Calculations on Hg3 S5 Se3 Zn5 [P3m1, No. 156] with PBEsol yield an atomic volume of 22.5 Å^3/atom.